pair of neutral Sn and Xe atoms in vacuum, lowest electronic state found, unrestricted calculation / scalar-relativistic PBE0 (remark: unlike r2SCAN's) / net number of unpaired spins at a separation of 0.7 Å 4